{"compound": "monoclinic hafnium(IV) oxide", "system": "complex of a niobium substitutional on hafnium and an yttrium substitutional on hafnium, charge -1, spin 1/2, about C1 symmetry, nucleus: Hf with 7 O at 2.04 to 2.24 Å, 3.4 Å from the atom with the most spin", "method": "DD-PBE0 on HSE06 geometries", "net spin on the atom (in its Voronoi cell) [electrons]": 0.006}
{"compound": "zinc blende carborundum", "system": "silver substitutional on silicon, 3C polytype, charge -2, spin 1/2, about C3v symmetry, nucleus: Si with 4 C at 1.82 to 1.90 Å, 4.97 Å from the atom with the most spin, mean of 3 alike", "method": "HSE06", "net spin on the atom (in its Voronoi cell) [electrons]": 0.013, "net p spin on the atom (in its PAW sphere) [electrons]": 0.001, "net d spin on the atom (in its PAW sphere) [electrons]": 0.005}